Simulation summary

r²SCAN+rVV10 gives RuO4 adsorbed on a full inhibitor layer of benzotriazole (bound by benzotriazole → C6H4N3* + ½ H2; 4.7 per nm²), less one molecule per cell, on bare copper(111) (in-plane cell area 1.48 nm²) (remark: it binds more strongly between the inhibitors; the adsorbed precursor is ionized, so this holds only at about one per cell) a shortest O–H distance between the molecule and an inhibitor (O in the molecule, H in the inhibitor) of 2.44 angstrom, an elevation of the precursor's Ru above the highest non-hydrogen atom of the undisturbed layer of 1.4 angstrom and a net QTAIM (Bader) charge of the adsorbed species of -0.43 e.
r²SCAN+rVV10 predicts that Mo(CO)6 adsorbed on a full inhibitor layer of benzenethiol (bound by PhSH + NH2* → C6H5S* + NH3; 3.4 per nm²) on a-Si3N4 slab terminated by NH2 (4.3 nm⁻²) and NH (4.3 nm⁻²) (in-plane cell area 1.16 nm²) (remark: one patch of a glass that a learned potential made; the slab has a lower form) has a shortest O–H distance between the molecule and an inhibitor (O in the molecule, H in the inhibitor) of 2.48 angstrom, an elevation of the precursor's Mo above the highest non-hydrogen atom of the undisturbed layer of 2.1 angstrom and a net QTAIM (Bader) charge of the adsorbed species of -0.03 e.